Simulation summary

formula  system  functional  remark  result
amorphous InGaZnO4 with a surface OH density of 6.9 nm⁻²  band of the Ga-O stretch of OH bonded to Ga (the higher in wavenumber of 2 such; one mode per cell) at the reacting site before the step O-H* + O-AlCl2* → (O)2AlCl* + HCl (earlier: AlCl3 monomer binds at O-H and loses Cl as HCl), computational cell 1.2 nm² in area  r2SCAN+rVV10  not checked against measurements; one small patch, and a learned potential made the glass; other bonds also changed, which the equation doesn't show  infrared band strength per cell for out-of-plane polarisation 11 km/mol
amorphous SiO2 with a surface OH density of 4.1 nm⁻²  band of the O-H stretch of weakly hydrogen-bonded OH bonded to Si (one mode per cell) at the reacting site after the step O-H* + O-Si(nPr)Cl2* → (O)2Si(nPr)Cl* + HCl (earlier: Si(nPr)Cl3 binds at O-H and loses Cl as HCl), computational cell 1.5 nm² in area  PBEsol  not checked against measurements; one small patch, and a learned potential made the glass; the product may have lower forms  infrared band strength per cell for out-of-plane polarisation 90 km/mol
β-Si3N4(0001) with 6.0 NH2 and 6.0 NH per nm²  band of the twist of NH2 bonded to two Si (mixed with the Mo-N stretch of N bonded to Mo and Si; one mode per cell) at the reacting site after the step N-MoF5* + NH3 → N-MoF4(NH2)* + HF (earlier: MoF6 binds at N-H and loses F as HF; one surface proton had also moved), 1.5 nm² cell  r2SCAN+rVV10  not checked against measurements; the product may have lower forms  infrared band strength per cell for out-of-plane polarisation 34 km/mol
(-111) facet of monoclinic HfO2 hydroxylated to 2.3 terminal and 2.3 bridging OH sites per nm²  band of the rock of CH2 bonded to C and Si (mixed with the rock of CH2 bonded to two C; the lower in wavenumber of 2 such; one mode per cell) at the reacting site after the step O-H* + Si(nPr)Cl3 → O-Si(nPr)Cl2* + HCl, computational cell 1.3 nm² in area  PBEsol  not checked against measurements; the product may have lower forms; rough, from few k-points  IR intensity per cell summed over both in-plane directions 43 km/mol
clean Si(001)-2×1  band of the umbrella of SiH3 bonded to C (mixed with the antisymmetric deformation of SiH3 bonded to C; one mode per cell) at the reacting site after the step SiH4(g) → SiH3* + H* (at the two atoms of one dimer (bare Si and bare C)), 2.4 nm² cell  rev-vdW-DF2  not checked against measurements; another conformer than in r2SCAN+rVV10; the product may have lower forms  infrared band strength per cell for out-of-plane polarisation 55 km/mol
bare Ru(0001)  band of the rock of CH3 bonded to Al (2 modes per cell) at the reacting site before the step AlMe2* → AlMe* + Me* (earlier: AlMe3 monomer dissociates at its bond to Me), 1.0 nm² cell  rev-vdW-DF2  not checked against measurements; one Me had left the Al atom beforehand, which the equation doesn't show; other bonds also changed, which the equation doesn't show  infrared band strength per cell for out-of-plane polarisation 0.0 km/mol
bare Mo(110)  band of the bend of CH bonded to two C and Mo (mixed with the bend of CH bonded to two C and two Mo; C-C stretch of CH bonded to two C and Mo; the 4th highest in wavenumber of 6 such; one mode per cell) at the reacting site after the step aniline → NHPh* + H* (aniline dissociates at a bond to H), 1.1 nm² cell  rev-vdW-DF2  not checked against measurements; the product may have lower forms  infrared band strength per cell for out-of-plane polarisation 0.7 km/mol
uncovered (110) face of tungsten  band of the rock of CH3 bonded to C (mixed with the C-C stretch of CH3 bonded to C; the lower in wavenumber of 2 such; one mode per cell) at the reacting site after the step EtSH → SEt* + H* (EtSH dissociates at a bond to H), computational cell 1.1 nm² in area  rev-vdW-DF2  not checked against measurements; the product may have lower forms  infrared band strength per cell for out-of-plane polarisation 6.4 km/mol
bare Rh(111)  band of the bend of CH bonded to two C and Rh (mixed with the in-plane vibration of H bonded to three Rh; the 6th highest in wavenumber of 6 such; 5 modes per cell) at the reacting site before the step C5H5* + H* → CpH (earlier: CpH dissociates at a bond to H), 1.0 nm² cell  PBEsol  not checked against measurements  infrared band strength per cell for out-of-plane polarisation 21 km/mol
amorphous Al2O3 with a surface OH density of 7.2 nm⁻²  band of the Al-O stretch of OH bonded to Al (one mode per cell) at the reacting site after the step O-H* + HfCl4 → O-HfCl3* + HCl, computational cell 1.1 nm² in area  r2SCAN+rVV10  not checked against measurements; one small patch, and a learned potential made the glass; other bonds also changed, which the equation doesn't show; the product may have lower forms  infrared band strength per cell for out-of-plane polarisation 19 km/mol
hydroxylated MgO(111) with 13.1 bridging OH groups per nm²  band of the symmetric N-C stretch of CH3 bonded to N (3 modes per cell) at the reacting site after the step O-H* + Hf(NMe2)4 → O-Hf(NMe2)3* + HNMe2, computational cell 0.9 nm² in area  r2SCAN+rVV10  not checked against measurements; the product may have lower forms  infrared band strength per cell for out-of-plane polarisation 28 km/mol
4H-SiC(0001) surface with each topmost Si atom terminated by one OH group  band of the O-H stretch of hydrogen-bonded OH bonded to Si (the highest in wavenumber of 3 such; one mode per cell) at the reacting site after the step O-H* + Hf(NMe2)4 → O-Hf(NMe2)3* + HNMe2, computational cell 1.0 nm² in area  r2SCAN+rVV10  not checked against measurements; an idealized termination; the product may have lower forms  infrared band strength per cell for out-of-plane polarisation 13 km/mol
uncovered (111) face of iridium  band of the symmetric C-H stretch of CH3 bonded to Si (3 modes per cell) at the reacting site after the step SiHMe3 → SiMe3* + H*, computational cell 1.0 nm² in area  PBEsol  not checked against measurements; the product may have lower forms  infrared band strength per cell for out-of-plane polarisation 0.1 km/mol